{"formula": "Cs2PbMgBr6", "sg": "Fm-3m", "xc": "r2SCAN+rVV10", "E_form [eV atom⁻¹]": -1.67}
{"formula": "Cr₂O₅V", "sg": "P1̄, triclinic", "xc": "PBE+U", "E_form [eV atom⁻¹]": -2.37}